DFT results

| formula | system | theory | remark | oxygen-17 quadrupolar coupling C_Q [MHz] |
|---|---|---|---|---|
| amorphous oxide with a metal composition of In:Ga:Zn = 10:1:1 | O atom (bonded to 3 In; 3.06 Å from the defect) at interstitial H (charge +1; as a hydroxyl; nearest metals In at 2.5 Å, In at 2.7 Å, Zn at 2.7 Å, In at 2.9 Å and In at 3.1 Å) | LAK on r2SCAN geometries | such values missed their lab check; a learned potential made the glass | 3.64 |
| Ga2O3 in the amorphous phase | O atom (bonded to 3 Ga at 1.87 to 2.00 Å), melt-quench model no. 1, without defects | LAK on r2SCAN geometries | such values missed their lab check; a learned potential made the glass | 4.10 |